First-principles data

Task: estimate the r²SCAN+rVV10 result for Sb(BO3)(TeO3) in P3.
Answer: B0 69 GPa

Task: estimate the HSE result for Sn2As3P in Pbam.
Answer: magnetization M 0.00 μB/atom